First-principles data

compound; space group; case; functional; remark; result
hydroxylated α-Al2O3(0001), with 15.3 bridging OH per nm²; -; "band of the bend of OH bonded to two Al (the 3rd highest in wavenumber of 3 such; one mode per cell) at the reacting site before the step O-H* + MoOCl4 → O-MoOCl3* + HCl, 1.4 nm² cell"; PBEsol; "such values missed their lab check in r2SCAN+rVV10; less sure, as it couples to atoms that were held"; harmonic normal-mode frequency 729 1/cm
wurtzite AlN; -; defect pair of a native nitrogen interstitial and a hydrogen interstitial defect, charge -2, Cs symmetry, local vibrational mode: the 4th highest of 4; r2SCAN; -; "mode frequency (harmonic) 1026 1/cm; ν̃_harm (¹⁴N → ¹⁵N at the defect's N) 1012 1/cm; harmonic LVM frequency (¹⁵N instead of ¹⁴N on one atom 1.55 Å away from the defect nitrogen) 1013 1/cm"
α-cristobalite SiO2(101) slab bearing 4.9 single silanols (≡Si-OH) per square nanometer of surface; -; "band of the bend of OH bonded to Si (the 3rd highest in wavenumber of 3 such; one mode per cell) at the reacting site after the step O-SiH2I* + H2O → O-SiH2(OH)* + HI (earlier: SiH2I2 binds at O-H and loses I as HI), cell covering 1.6 square nanometres"; rev-vdW-DF2; "such values missed their lab check in r2SCAN+rVV10; the product may have lower forms"; harmonic normal-mode frequency 906 1/cm
4H-SiC; -; defect pair of a hydrogen interstitial defect and a carbon antisite on the silicon site, 4H polytype, charge +1, Cs symmetry, local vibrational mode: the 5th highest of 6, mostly of atoms other than the defect's H and C, in a phonon gap; r2SCAN; its lab check passed, but had no case like this; mode frequency (harmonic) 659 1/cm
beta-Si3N4; P63/m, #176; defect pair of phosphorus replacing silicon and carbon replacing silicon, charge -3, C1 symmetry, local vibrational mode: the 5th highest of 5 found about its light atoms, in a phonon gap; r2SCAN; "its lab check passed, but had no case like this; the defect has a further local mode, which wasn't calculated; further local modes may be missing; may lie within the host's longitudinal optical band"; "mode frequency (harmonic) 759 1/cm; vibrational frequency in the harmonic approximation with the defect's C labelled as ¹³C rather than ¹²C 755 1/cm"
gaseous BClI2⁺; -; doublet, rearranged, cation of: chlorodiiodoborane; ωB97X-D3(BJ); -; "harmonic vibrational frequency of mode 1 of 6 (ascending order) 128 1/cm; harmonic vibrational frequency of mode 2 of 6 (ascending order) 151 1/cm; harmonic vibrational frequency of mode 3 of 6 (ascending order) 317 1/cm; harmonic vibrational frequency of mode 4 of 6 (ascending order) 319 1/cm; harmonic vibrational frequency of mode 5 of 6 (ascending order) 596 1/cm; harmonic vibrational frequency of mode 6 of 6 (ascending order) 1087 1/cm"
diamond-cubic Ge; Fd-3m; interstitial O, at the measured lattice, charge 0, C1 but nearly C2 symmetry, local vibrational mode: the highest of 2, an asymmetric Ge-O-Ge stretch; r2SCAN; -; "mode frequency (harmonic) 852 1/cm; harmonic frequency calculated in the 64-atom host supercell with one k-point 847 1/cm; harmonic wavenumber after ¹⁶O → ¹⁸O isotopic substitution of the defect's oxygen 807 1/cm"
fluorinated wurtzite ZnO(10-10), with 11.9 F per nm²; -; "band of the antisymmetric Zn-O stretch of O bonded to four Zn (mixed with the skeletal bend at Zn bonded to two F and two O; skeletal bend at Zn bonded to F and three O; 8 modes per cell), cell covering 1.3 square nanometres"; r²SCAN+rVV10; such values missed their lab check in r2SCAN+rVV10; intensity-weighted band centre (harmonic) 519 1/cm
gaseous PtI3⁺; -; triplet, rearranged, cation of: platinum triiodide; ωB97X-D3(BJ); a ground state's spin is unsure; "harmonic vibrational frequency of mode 1 of 6 (ascending order) 32 1/cm; harmonic vibrational frequency of mode 2 of 6 (ascending order) 40 1/cm; harmonic vibrational frequency of mode 3 of 6 (ascending order) 107 1/cm; harmonic vibrational frequency of mode 4 of 6 (ascending order) 171 1/cm; harmonic vibrational frequency of mode 5 of 6 (ascending order) 216 1/cm; harmonic vibrational frequency of mode 6 of 6 (ascending order) 253 1/cm"
hexagonal GaN; -; oxygen interstitial defect, charge 0, Cs symmetry, local vibrational mode: the highest of 3, mainly a stretch of N-O; HSE06 at r²SCAN's lattice; -; mode frequency (harmonic) 1100 1/cm
H-saturated Si(100)-2×1 (two H per dimer, one on each Si); -; "band of the twist of CH2 bonded to C and Si (mixed with the rock of CH3 bonded to C; the higher in wavenumber of 2 such; one mode per cell) at the reacting site after the step Si-H* + Si(nPr)Cl3 → Si-Si(nPr)Cl2* + HCl, cell covering 1.2 square nanometres"; PBEsol; the product may have lower forms; harmonic normal-mode frequency 1173 1/cm
sphalerite-type CdTe; -; defect pair of a hydrogen interstitial defect and arsenic replacing tellurium, charge 0, C3v symmetry, local vibrational mode: the highest of 3, mainly a stretch of As-H; RPBE at r²SCAN's lattice; -; harmonic frequency calculated in the 64-atom host supercell with one k-point 2022 1/cm
baddeleyite-type HfO2; -; defect pair of a nitrogen interstitial defect and zirconium replacing hafnium, charge +1, C1 symmetry, local vibrational mode: the only one; HSE06 at r²SCAN's lattice; its lab check passed, but had no case like this; mode frequency (harmonic) 950 1/cm
bixbyite In2O3; Ia-3, #206; defect pair of a hydrogen interstitial defect and gallium replacing indium, charge +1, C1 symmetry, local vibrational mode: the 3rd highest of 4, a bend or wag of H across its bond to O; RPBE at r²SCAN's lattice; -; mode frequency (harmonic) 898 1/cm
cubic GaAs; -; defect pair of carbon replacing arsenic and an arsenic antisite on the gallium site, charge -1, C3v symmetry, local vibrational mode: the 2nd highest of 2; PBEsol at r²SCAN's lattice; the cell may be too small; harmonic frequency calculated in the 64-atom host supercell with one k-point 439 1/cm
gaseous HfI3⁻; -; singlet, anion of: hafnium triiodide; ωB97X-D3(BJ); a ground state's spin is unsure; "harmonic vibrational frequency of mode 1 of 6 (ascending order) 20 1/cm; harmonic vibrational frequency of mode 2 of 6 (ascending order) 29 1/cm; harmonic vibrational frequency of mode 3 of 6 (ascending order) 42 1/cm; harmonic vibrational frequency of mode 4 of 6 (ascending order) 139 1/cm; harmonic vibrational frequency of mode 5 of 6 (ascending order) 171 1/cm; harmonic vibrational frequency of mode 6 of 6 (ascending order) 194 1/cm"
gaseous Zn(SH)⁻; -; singlet, anion of: (sulfanyl)zinc; ωB97X-D3(BJ); -; "harmonic vibrational frequency of mode 1 of 3 (ascending order) 213 1/cm; harmonic vibrational frequency of mode 2 of 3 (ascending order) 377 1/cm; harmonic vibrational frequency of mode 3 of 3 (ascending order) 2725 1/cm"
bare Cu(111); -; band of the up-and-down vibration of H bonded to three Cu (one mode per cell) at the reacting site after the step aniline → NHPh* + H* (aniline dissociates at a bond to H), 0.9 nm² cell; PBEsol; "such values missed their lab check in r2SCAN+rVV10; the product may have lower forms"; harmonic normal-mode frequency 1089 1/cm
gaseous RuOBr; -; name: bromooxoruthenium; ωB97X-D3(BJ); a ground state's spin is unsure; "harmonic vibrational frequency of mode 1 of 3 (ascending order) 133 1/cm; harmonic vibrational frequency of mode 2 of 3 (ascending order) 296 1/cm; harmonic vibrational frequency of mode 3 of 3 (ascending order) 1022 1/cm"